HfInZr₄ [P4/mmm, tetragonal] by PET-OMat-S (machine-learned potential) → frequency of the lowest Γ-point optical mode (negative values denote imaginary frequencies) 47.95 cm-1
HgIn₂Sc [P4/mmm, tetragonal] by DFT-PBEsol → volume per atom 21 A^3/atom
C3H9ClSi [P21/m], +3% biaxial strain in the (100) plane, other dimensions held by rVV10 (remark: doubtful) → harmonic average of the effective mass of holes over crystal directions 2.155 m0
Ga₃Ge₂Mg₃Pt [P6̄2m, hexagonal] by r2SCAN+rVV10 → density of states within about 0.2 eV of the Fermi energy 0.160 states/eV per atom